Simulation summary

formula	system	theory	remark	result
one oxygen atom introduced into the amorphous W50Si20N30 structure	saddle point that sets the percolation threshold energy in one cell, nearby W at 1.90, 2.00 and 2.08 Å, not ZPE-corrected	PBEsol on rescaled r²SCAN geometries	not checked against measurements; an unconverged hop may be higher; for H in metallic glasses such barriers are mostly above the measured ones; a learned potential made the glass	permeability activation energy EΦ per atom referenced to ³O2(g) -0.86 eV; activation energy for diffusion Qd 2.78 eV
an extra He atom in amorphous TaN	mean over cells, without zero-point energy	RPBE on rescaled r²SCAN geometries	not checked against measurements; one hop may have a higher saddle; an unconverged hop may be higher; the chain of hops may not join up in DFT; for H in metallic glasses such barriers are mostly above the measured ones; a learned potential made the glass	activation energy for permeation per atom, referenced to gaseous He 3.99 eV; activation energy for diffusion Qd 3.10 eV